First-principles data

At the PBE level, KCu4As2 (R-3m) (+1.5% biaxial strain in the (0001) plane) shows a volume of 18.9 Å³ per atom. At the r2SCAN level, orthorhombic HfTi$_2$VSi$_4$ (Pmm2, #25) (at 8 GPa) shows a volume of 14.4 Å³ per atom. According to PET-OMAD-S+D3(BJ) (machine-learned potential), hexagonal AlBNAs (P$\bar{6}$m2, #187) (at 3 GPa) has a volume of 13.5 Å³ per atom. According to PBEsol, trigonal CdZnO$_2$ (P3m1, #156) (+2% uniaxial strain along [0001]) has a volume of 13.9 Å³ per atom.